Calculated properties

Within DFT (r2SCAN), Al4P3N in P-43m is found to have an electron effective mass m* of 0.26 m0.
rhombohedral Ti2RuFeO6 in R3 (-2.25% strain along [11-20], no Poisson relaxation) was studied in DFT (PBEsol), where its calculated E_gap equals 0.56 eV.
B2 ruthenium monosilicide was studied in DFT-LDA (remark: doubtful), where its electronic DOS in a window of about ±0.2 eV centered on the Fermi energy equals 0.126 states/eV per atom.
trigonal ordered ZnS0.5Se0.5 in P3m1 (+3% strain along [11-20], no Poisson relaxation) was studied in DFT (r2SCAN), where its ⟨dNN⟩ equals 2.383 angstrom, its shortest Zn–X distance (X in the first shell) equals 2.345 angstrom and its longest Zn bond length in the first coordination shell equals 2.475 angstrom.